With r²SCAN+D3(BJ), we obtain for matlockite-type CaFI a hole mass (harmonic mean over directions) of 0.833 m_e. Calculations on Sb₂WO₆ [Aea2, orthorhombic] ((010) in-plane biaxial strain of +1.5%) with PBEsol (remark: doubtful) yield a hole mass (harmonic mean over directions) of 1.941 m_e.